Compound & Case & Functional & Remark & Isotropic hyperfine parameter a for In-115 [MHz] & Smallest-magnitude principal value of the ¹¹⁵In hyperfine tensor [MHz] & Second-strongest principal hyperfine coupling to the indium-115 nucleus [MHz] & A_max(¹¹⁵In) (hyperfine principal value of largest magnitude) [MHz] \\
\hline
amorphous In-Ga oxide (In:Ga = 1:2) & In atom (neighbours O at 2.11, 2.14 and 2.37 Å; nearest metal In at 3.15 Å; 2.69 Å from the defect) with the most spin in its sphere at an O vacancy holding one H (charge 0; as H on metal; the missing O was bonded to 2 In and 1 Ga; nearest metals Ga at 1.6 Å, In at 2.2 Å, In at 2.7 Å, Ga at 3.1 Å and Ga at 3.4 Å) & LAK on r²SCAN geometries & not checked against measurements; a learned potential made the glass; the isotropic part lacks core polarization; this form is never the stable one in HSE06 & 9283 & 9225 & 9228 & 9394 \\
low-density a-InGaZnO4 (ρ = 5.53 g/cm³) & In atom (neighbours O at 2.10, 2.11, 2.11, 2.19 and 2.21 Å; nearest metal Ga at 3.12 Å; 5.01 Å from the defect) at an O vacancy (charge +1; the missing O was bonded to 3 In and 1 Ga; nearest metals In at 1.7 Å, Ga at 2.0 Å, In at 2.5 Å, In at 2.5 Å and Zn at 3.3 Å) & HSE06 on r²SCAN geometries & not checked against measurements; a learned potential made the glass; this method's Ga and In couplings were 30 to 70% too small in two measured radicals; the isotropic part lacks core polarization; this form is never the stable one in HSE06 & 128 & 125 & 125 & 134 \\